DFT-PBEsol run on CoRuAl (F-43m) (remark: doubtful) finished: mean Fermi velocity = 2.506 10⁵ m/s
revPBE run on ScPd3 (Pm-3m, no. 221), on the lattice of LaPd3 finished: mean Fermi velocity = 3.834 10⁵ m/s
LAK run on B2 AlIr (Pm-3m, no. 221) finished: mean Fermi velocity = 4.788 10⁵ m/s
DFT-r2SCAN run on ordered VSi0.5Ge0.5 (Pmmm, no. 47) (remark: doubtful) finished: mean Fermi velocity = 4.381 10⁵ m/s